Calculated properties

GGA-PBEsol predicts that ZrCoZnIn (F-43m, No. 216) has a DOS within ~0.4 eV of E<sub>F</sub> of 0.502 states/eV per atom.

TM predicts that a neutral interstitial lithium atom (Li<sub>i</sub>) in NbSn<sub>2</sub>S<sub>6</sub> (R-3, No. 148) (36-atom supercell) has a DOS within ~0.4 eV of E<sub>F</sub> of 0.247 states/eV per atom.

HSE predicts that SrRhAl<sub>4</sub>Si<sub>2</sub> (P4/mmm, No. 123) has a DOS within ~0.4 eV of E<sub>F</sub> of 0.178 states/eV per atom.

r²SCAN predicts that NbSiSb (P4/nmm) has a DOS within ~0.4 eV of E<sub>F</sub> of 0.199 states/eV per atom.

HSE12 predicts that a neutral zirconium interstitial (Zr<sub>i</sub>) in Sc<sub>4</sub>ZrO (P-1, No. 2) (36-atom supercell) has a DOS within ~0.4 eV of E<sub>F</sub> of 0.593 states/eV per atom.

AM05 predicts that a bismuth atom occupying a palladium lattice site (Bi<sub>Pd</sub>) in Pd<sub>2</sub>B (Pnnm, No. 58) (1 of 16 replaced) has a DOS within ~0.4 eV of E<sub>F</sub> of 0.264 states/eV per atom.

r²SCAN predicts that a platinum atom occupying a rhodium lattice site (Pt<sub>Rh</sub>) in ScMnRh<sub>2</sub> (P4/mmm, No. 123) (1 of 16 replaced) has a DOS within ~0.4 eV of E<sub>F</sub> of 0.401 states/eV per atom, a spin polarisation of the electronic states near the Fermi level of 28.01 %, a net magnetic moment of the simulation cell (spin only) of 35.84 Bohr magnetons and a largest on-site spin moment of 4.052 Bohr magnetons.

r2SCAN-L predicts that Ir substituting for Si in YSi2 (P6/mmm) (6.25% Ir) has a DOS within ~0.4 eV of E<sub>F</sub> of 0.407 states/eV per atom.

r2SCAN+SOC gives Si substituting for Ge (site 4 of 12) in SnGe3 (Cm) (1 in 36) a DOS within ~0.4 eV of E<sub>F</sub> of 0.055 states/eV per atom.

HSE gives Zr<sub>3</sub>PdNiCuAl<sub>3</sub> (P-6, No. 174) a DOS within ~0.4 eV of E<sub>F</sub> of 0.465 states/eV per atom.

HSE predicts that Au8In (C2/m) has a DOS within ~0.4 eV of E<sub>F</sub> of 0.232 states/eV per atom.

GGA-PBEsol gives Nb5TiC6 (C2/m) a DOS within ~0.4 eV of E<sub>F</sub> of 0.346 states/eV per atom, a Voigt–Reuss–Hill shear modulus of 214.1 GPa, a Hill-averaged Young's modulus of 522.8 GPa, a Poisson's ratio ν<sub>H</sub> in the Hill approximation of 0.221, a polycrystalline P-wave velocity of 8.950 km s⁻¹ and a transverse acoustic velocity v<sub>T</sub> in polycrystalline form of 5.357 km s⁻¹.

HSE gives a neutral zinc-on-rhodium antisite defect (Zn<sub>Rh</sub>) in TaRhCoZn (I-4m2, No. 119) (32-atom supercell) a DOS within ~0.4 eV of E<sub>F</sub> of 0.333 states/eV per atom.

rev-vdW-DF2 gives La<sub>2</sub>Ni<sub>2</sub>GeAs (P-6m2, No. 187) a DOS within ~0.4 eV of E<sub>F</sub> of 0.730 states/eV per atom.

AM05 gives Mn12Co12WGe11 (P-62m) a DOS within ~0.4 eV of E<sub>F</sub> of 0.856 states/eV per atom, a spin polarisation of the electronic states near the Fermi level of -14.42 % and a largest on-site spin moment of 2.531 Bohr magnetons.

r²SCAN gives a platinum atom occupying a silver lattice site (Pt<sub>Ag</sub>) in AuAg<sub>2</sub> (I4/mmm, No. 139) (1 of 18 replaced) (remark: doubtful) a DOS within ~0.4 eV of E<sub>F</sub> of 0.238 states/eV per atom.